Crystal, Symmetry, Theory, Volume [Å³/atom]
strontium iron oxide Sr3Fe2O5, Immm, DFT (r2SCAN), 14.4